Calculated properties

| crystal | space group | theory | computed band gap [eV] |
|---|---|---|---|
| Ta2Nb2C3S2 | P-3m1 | r2SCAN+D4 | 0.0 |